Formula	Case	Functional	Remark	Result
the gas-phase reaction MoO2F2 + NH3 → MoO2F(NH2) + HF	-	ωB97M(2)//PBE0-D3(BJ)	not checked against measurements; the saddle lies below the separated products; the barrier from the reactants' complex may be much higher	enthalpy of activation at 298 K (one step, relative to separated reactants) 39.8 kJ mol⁻¹
Cl in place of one Mo atom 1.2 Å below the Si-terminated hexagonal MoSi2(10-11) surface	Cl relaxes off the site	r2SCAN+rVV10 on rescaled rev-vdW-DF2 geometries	the same calculation in rev-vdW-DF2 missed its lab check on pure metals; metastable, as the impurity lies lower away from the site	energy to replace one molybdenum atom with chlorine, referred to gaseous HCl less half a molecule of H2 and to solid molybdenum 1.54 eV
cyclo[CCHCH(O)CHCHCH]* + O* → cyclo[CCCH(O)CHCHCH]* + OH* on Rh(211)	-	rev-vdW-DF2	this method missed its lab check	E_a relative to separately adsorbed reactants 1.22 eV
ZrO2 in the monoclinic P21/c phase with Ce on 6.25% of cation sites, the dopants occupying adjacent cation planes in turn, planes perpendicular to the polar-phase b axis	stress-free, Zr30Ce2O64 cell	r2SCAN+rVV10	-	mean BEC of Ce 5.51 e; mean BEC of Zr 5.34 e; mean BEC of O -2.67 e